Simulation summary

r2SCAN+rVV10 predicts that the band of the symmetric C-H stretch of CH3 bonded to C (the higher in wavenumber of 2 such; one mode per cell) at the reacting site after the step ZnEt2 → ZnEt* + Et* on uncovered (111) face of iridium (computational cell 1.0 nm² in area) (remark: noisy force constants; the product may have lower forms) has a Cartesian force constant between the bond's two atoms (along the bond) of 28.8 eV/Å².